Task: estimate the r2SCAN result for In4Al2P3Sb3 (space group Cm) (+1.2% uniaxial strain along [100]).
Answer: lattice parameter along the a axis 16.04 Å, b 4.271 Å, c-axis lattice parameter 10.29 Å, ρ 4.759 g/cm3, average nearest-neighbor distance ⟨dNN⟩ 2.575 Å and smallest first-neighbour distance of phosphorus 2.478 Å